First-principles data

Crystal & Case & Method & Remark & Initial-state Ga 1s binding-energy shift (relative to its element's mean in the defect-free film) [eV] & Initial-state Ga 1s binding-energy shift (relative to the same atom without the defect) [eV] \\
\hline
amorphous In-Ga oxide (In:Ga = 1:5) & Ga atom (bonded to 4 O; to 5 O without the defect; 3.06 Å from the defect) at an O vacancy (charge +2; the missing O was bonded to 1 In and 2 Ga; nearest metals Ga at 2.1 Å, Ga at 2.3 Å, In at 2.4 Å, Ga at 3.1 Å and Ga at 3.2 Å) & r2SCAN meta-GGA & not checked against measurements; a learned potential made the glass; includes a lasting rearrangement of the glass; without the cell's charged background, about 0.2 eV higher per unit of positive charge; with the core hole its sign may differ & 0.17 & -0.07 \\
amorphous Ga-Zn-O with Ga:Zn = 2:1 & Ga atom (bonded to 4 O; 3.19 Å from the defect) at an O vacancy holding one H (charge +1; as H on metal; the missing O was bonded to 2 Ga and 1 Zn; nearest metals Ga at 1.9 Å, Zn at 2.0 Å, Ga at 2.5 Å, Ga at 2.5 Å and Zn at 3.5 Å) & r2SCAN meta-GGA & not checked against measurements; a learned potential made the glass; includes a lasting rearrangement of the glass; without the cell's charged background, about 0.2 eV higher per unit of positive charge; with the core hole its sign may differ & 0.24 & 0.10 \\